Within RPA@r2SCAN, ScAl4N5 (I-4m2) is found to have a formation energy of -1.6 eV per atom.

Within r²SCAN, Pb4 S1 Se1 Te2 (R3m) is found to have a formation energy of -0.6 eV per atom.

Within HSE, YPd6Si (P4/mmm) (remark: doubtful: it includes the strain energy of another functional's geometry) is found to have a formation energy of -0.8 eV per atom.

Ge1 I6 Na2 Sn1 (R3) was studied in GGA-PBEsol, where its formation energy equals -0.9 eV per atom.

Within HSE, BaCuSn2Ge (I4mm) is found to have a formation energy of -0.4 eV per atom.

Ba2 Cs1 I1 O6 (R3) was studied in GGA-PBEsol, where its formation energy equals -1.8 eV per atom.

Within PET-OMAD-S (machine-learned potential), Ag1 Ga2 Mo1 (P4/mmm) is found to have a formation energy of 0.0 eV per atom.

Al3 Ta2 W1 (R-3m) was studied in SevenNet-l3i5 (machine-learned potential), where its formation energy equals -0.2 eV per atom.

Cs4Na2Li2TeSe3 (Fmm2) was studied in r²SCAN, where its formation energy equals -1.3 eV per atom.

Within DFT-LDA, B2 Ca1 O6 Sr2 (C2/m) (remark: doubtful: it includes the strain energy of another functional's geometry) is found to have a formation energy of -3.2 eV per atom.

O1 Se5 Ti6 (P-62m) was studied in r²SCAN, where its formation energy equals -1.4 eV per atom.

Within r²SCAN, Ca2 Ir1 Si1 (Amm2) is found to have a formation energy of -0.6 eV per atom.

Within HSE, Co1 Ti5 (Cmmm) is found to have a formation energy of 0.0 eV per atom.

Within GGA-PBEsol, In4Co (I4/mmm) is found to have a formation energy of 0.1 eV per atom.

Al1 Ru2 Si1 (Fm-3m) was studied in HSE, where its formation energy equals -0.9 eV per atom.

Within DFT-LDA, Al2 Cu2 Y1 Zr1 (P-6m2) is found to have a formation energy of -0.4 eV per atom.

Within DFT-LDA, As3 Cd3 S2 Sc3 Se1 (Cm) is found to have a formation energy of -0.8 eV per atom.

Within r2SCAN+rVV10, Al1 In2 N4 Sc1 (Amm2) (remark: doubtful: it includes the strain energy of another functional's geometry) is found to have a formation energy of -0.9 eV per atom.

Within HSE, Ag1 Na1 Se6 Sr2 Y2 (Amm2) is found to have a formation energy of -1.8 eV per atom.

Within r2SCAN-L, Al2 As1 B2 P1 Sb2 (C2) is found to have a formation energy of 0.0 eV per atom.

Mo2 Nb5 V1 (C2) was studied in HSE, where its formation energy equals -0.1 eV per atom.

Within DFT-LDA, Mg2Zn3O5 (I4/mmm) (remark: doubtful: it includes the strain energy of another functional's geometry) is found to have a formation energy of -2.3 eV per atom.

Within GGA-PBEsol, Al3 Ga2 N6 Sc1 (P3m1) is found to have a formation energy of -1.2 eV per atom.

Mg4S2SeTe (C2/m) was studied in HSE, where its formation energy equals -1.3 eV per atom.

Within DFT-LDA, Ge2 Nb1 Ta2 (P4/mbm) (remark: doubtful: it includes the strain energy of another functional's geometry) is found to have a formation energy of -0.3 eV per atom.

Ag1 Cu2 Ti1 (Fm-3m) was studied in GGA-PBEsol, where its formation energy equals 0.0 eV per atom.

Within r2SCAN+SOC, Al2 Cu1 Pt1 Ti2 (P-6m2) is found to have a formation energy of -0.6 eV per atom.

Cd2 Pd1 Y3 (P4/mmm) was studied in PET-OMat-S (machine-learned potential), where its formation energy equals -0.5 eV per atom.

Within WC, As4 In5 Sb1 (R3m) is found to have a formation energy of -0.2 eV per atom.

F1 La1 Pb1 S2 (P4/nmm) was studied in WC (remark: doubtful: it includes the strain energy of another functional's geometry), where its formation energy equals -1.8 eV per atom.

Ba2 Cr1 O6 Ta1 (Fm-3m) was studied in HSE (remark: not the ground state), where its formation energy equals -3.0 eV per atom.

MgScCo2Ni2 (Imm2) was studied in vdW-DF2 (remark: doubtful: it includes the strain energy of another functional's geometry), where its formation energy equals -0.3 eV per atom.